Calculated properties

According to r²SCAN, In_B at the As core of the 30° Shockley partial dislocation in AsB (F-43m) (Burgers vector 1/6⟨112⟩, line along ⟨110⟩, glide plane (111), core structure: glide set, with its core atoms paired along the line, one defect per 13.5 Å of line) has a dNN(In), bulk, q = 0 of 2.41 Å, a Lowdin charge of In, bulk defect in charge state 0 of 0.17 e and a relaxation volume Ω_rel in the bulk for charge state 0 of 24.1 Å3.